PBE0-D3(BJ) run on the gas-phase reaction CF2C(OH)CHC(CF3)OH → CF3C(O)CHC(CF2)OH + H (remark: not checked against measurements) finished: reaction enthalpy at 298 K = 274.4 kJ/mol, reaction entropy at 298 K and 1 bar = 116 J/(mol K)
r2SCAN+rVV10 run on Ru_2 on clean monoclinic WO₃(001), energetically best mounded or standing shape (remark: may include a change of the surface itself; an atom lies within the surface) finished: shortest Ru-Ru distance within the cluster = 2.24 Å, shortest distance to a surface O atom = 1.95 Å, net Bader charge on the cluster = 1.41 e, net Hirshfeld spin moment on the cluster = 3.7 μB, adhesion energy against the free cluster frozen in this shape (positive if bound) = 4.30 eV